Calculated properties

Crystal, Symmetry, Functional, Remark, Electron effective mass m* [m₀]
Hg₃GeO₄, "P1, no. 1", r²SCAN+D3(BJ), -, 0.58
Cd₂Zn₃S₃Se₂, "Imm2, no. 44", DFT (r2SCAN), -, 0.15
KCdTlCl₆, "P312, no. 149", DFT-PBEsol, -, 0.80
Li₂SiSe₃, "Imm2, no. 44", AM05, -, 0.39
Li₆AsO₅I, "F-43m, no. 216", DFT (r2SCAN), -, 0.53
CsKH2I4, I422, vdW-DF-cx, -, 0.80
HfZr3N4Se2, Cm, DFT-PBEsol, -, 0.41
InAl₃As₃Sb, "P3m1, no. 156", DFT-PBEsol, -, 0.07
LaLu₃O₄F₄, "Imm2, no. 44", DFT-PBEsol, -, 0.91
KBeSb, "P6₃/mmc, no. 194", mBJ, -, 0.53
Cu₂AlBSe₄, "I-4, no. 82", hybrid DFT (HSE06), -, 0.24
NaLaTe2, P-3m1, AM05, -, 0.69
K₂TlAsF₆, "R3, no. 146", MS-PBEl, -, 0.92
lithium aluminum disulfide, "P-4m2, no. 115", DFT (r2SCAN), doubtful, 0.48
K₂LiP, "R3m, no. 160", TASK, -, 0.37
Ga2Te5, Cmc21, HSE06+D3(BJ), doubtful, 0.27
SrCaO₄, "P2/c, no. 13", DFT-PBEsol, -, 1.14
PoGa₂Te₄, "I4/m, no. 87", DFT (r2SCAN), -, 0.21
Ba3Sc4O9, R-3m, TM, -, 1.73
Sc₂CF₂, "P-3m1, no. 164", v2-sregTM, -, 0.61
K2Na2Mg3ZnP4, Fmm2, DFT-PBEsol, -, 0.18
RbKBr₂F₂, "Cmcm, no. 63", optB88-vdW, -, 1.15
Mg2Hg2Zn3Te7, R3m, DFT (r2SCAN), -, 0.08
Mg4TaNbN6, C2, r²SCAN+D3(BJ)-ATM, -, 0.42
InGa₃Al₂Sb₆, "Pmm2, no. 25", TASK, doubtful, 0.14
MgTl₂SnS₄, "I-42m, no. 121", r²SCAN+rVV10, -, 0.35
ScAsS3, R3c, r²SCAN+D3(BJ)-ATM, -, 1.60
P₂SSe₂, "C2/m, no. 12", HSE06+D3(BJ), doubtful, 0.31
PbCd₃S₂Te₂, "P3m1, no. 156", HSE12s, -, 0.24
CsCaTlF₄, "I4mm, no. 107", AK13, -, 1.06
Rb2TlInTe2, Pm, DFT-PBEsol, -, 0.48
CsLi₂TeCl, "I4mm, no. 107", DFT (r2SCAN), -, 0.45